Calculations on a surface Co atom (bonded to 7 Si, and to Si of the adsorbate; 0.5 Å below the adsorbate-free surface's top heavy atom; one of 2 alike) beside reacted trisilylamine (split into H7NSi3 (on Co and Si), H (on Co) and H (on Co and Si)) on pristine CoSi₂(111) terminated by a complete Si–Co–Si triple layer (surface concentration Γ = 0.91 nm⁻²) with r²SCAN+rVV10 (remark: other products may be lower) yield a length of the shortest cobalt–silicon bond of 2.23 Å, a longest Co–Si bond length of 2.42 Å and an interatomic distance of the Co-Si bond (substrate to adsorbate) of 2.26 Å.